At the PBE0-D3(BJ) level, gaseous [AlH2(OtBu)]2 shows a dipole moment of 0.00 D, an energy of the highest-lying occupied molecular orbital of -7.30 eV, a computed ΔE_HOMO-LUMO of 7.00 eV, a zero-point vibrational energy (ZPVE) of 742.8 kJ mol⁻¹, a standard molar entropy at 298 K of 528 J/(mol K) and a harmonic wavenumber of the strongest infrared band of 724 1/cm.
According to ωB97M-V without VV10//ωB97X-D3(BJ), gaseous ZrOCl2 (name: dichlorooxozirconium) has a dipole moment of 2.06 D.
At the scalar-relativistic r2SCAN level, an isolated pair of neutral Si and K atoms (lowest electronic state found, positive if the K end is positive) shows a μ at 0.45 Å separation of 1.24 D, a μ at 0.5 Å separation of 1.34 D, a μ at 0.6 Å separation of 1.83 D, a μ at 0.7 Å separation of 2.20 D, a μ at 0.8 Å separation of 4.23 D and a μ at 0.9 Å separation of 4.12 D.
At the scalar-relativistic r2SCAN level, the Mg + Nb system (two neutral atoms in free space) (lowest electronic state found, positive if the Nb end is positive) shows a μ at 0.2 Å separation of -0.68 D, a μ at 0.25 Å separation of 1.38 D, a μ at 0.3 Å separation of 1.94 D, a μ at 0.35 Å separation of 2.93 D, a μ at 0.4 Å separation of 4.01 D and a μ at 0.45 Å separation of -2.12 D.
At the ωB97M-V without VV10//ωB97X-D3(BJ) level, gaseous TaH3 (name: tantalum trihydride) shows a dipole moment of 0.14 D.
At the ωB97X-D3(BJ) level, gaseous IrH(C2H4)Cp(OH) shows a dipole moment of 3.56 D.
According to ωB97M-V without VV10//ωB97X-D3(BJ), gaseous CrOCl (name: chlorooxochromium) has a dipole moment of 2.31 D.
At the PBE0-D3(BJ) level, gaseous BiMe2(NEt2) shows a dipole moment of 0.80 D, an energy of the highest-lying occupied molecular orbital of -5.56 eV, a computed ΔE_HOMO-LUMO of 5.19 eV, a zero-point vibrational energy (ZPVE) of 551.4 kJ mol⁻¹, a standard molar entropy at 298 K of 478 J/(mol K) and a harmonic wavenumber of the strongest infrared band of 2992 1/cm.
According to scalar-relativistic r2SCAN, the Fe + As system (two neutral atoms in free space) (lowest electronic state found, positive if the As end is positive) has a μ at 2 Å separation of -3.24 D.
At the scalar-relativistic r2SCAN level, the Xe + La system (two neutral atoms in free space) (lowest electronic state found, positive if the La end is positive) shows a μ at 2.4 Å separation of -0.97 D, a μ at 2.6 Å separation of -1.43 D, a μ at 2.8 Å separation of -1.77 D, a μ at 3 Å separation of -1.71 D, a μ at 3.25 Å separation of -1.73 D and a μ at 3.5 Å separation of -1.58 D.
At the PBE0-D3(BJ) level, gaseous CoCl2(OH2) shows a dipole moment of 4.57 D, an energy of the highest-lying occupied molecular orbital of -7.90 eV, a computed ΔE_HOMO-LUMO of 4.88 eV, a zero-point vibrational energy (ZPVE) of 71.4 kJ mol⁻¹, a standard molar entropy at 298 K of 368 J/(mol K) and a harmonic wavenumber of the strongest infrared band of 398 1/cm.
At the PBE0-D3(BJ) level, gaseous NbO(NEt2)3 shows a dipole moment of 3.12 D, an energy of the highest-lying occupied molecular orbital of -5.77 eV, a computed ΔE_HOMO-LUMO of 5.48 eV, a zero-point vibrational energy (ZPVE) of 1101.4 kJ mol⁻¹, a standard molar entropy at 298 K of 685 J/(mol K) and a harmonic wavenumber of the strongest infrared band of 2975 1/cm.
According to ωB97M-V without VV10//ωB97X-D3(BJ), gaseous CH2ClI (name: chloroiodomethane) has a dipole moment of 1.39 D.
At the ωB97X-D3(BJ) level, gaseous Mo(OB(OSiH3)2)(OH)Cl4 shows a dipole moment of 2.98 D.
According to ωB97M-V without VV10//ωB97X-D3(BJ), gaseous SiMe3(SMe) (name: (methanethiolato)trimethylsilane) has a dipole moment of 1.65 D.
According to PBE0-D3(BJ), gaseous Se(iBu)2 has a dipole moment of 1.63 D, an energy of the highest-lying occupied molecular orbital of -5.96 eV, a computed ΔE_HOMO-LUMO of 5.71 eV, a zero-point vibrational energy (ZPVE) of 642.9 kJ mol⁻¹, a standard molar entropy at 298 K of 461 J/(mol K) and a harmonic wavenumber of the strongest infrared band of 3118 1/cm.